Simulation summary

## amorphous InGaZnO4 (cooled at 3 K/ps), O atom (neighbours Ga at 1.81 Å (which has 4 O), Ga at 1.89 Å (6 O), In at 2.22 Å (6 O); 2.7 Å from the defect) at interstitial H (charge -1; as H on metal; nearest metals Zn at 1.6 Å, Ga at 2.0 Å, Zn at 2.2 Å, Zn at 2.8 Å and Ga at 2.9 Å)
LAK on r2SCAN geometries results
remark: such values missed their lab check; a learned potential made the glass; usually not the lowest form at this charge
nuclear quadrupole coupling constant C_Q of ¹⁷O: 5.28 MHz
electric-field-gradient (EFG) asymmetry η: 0.89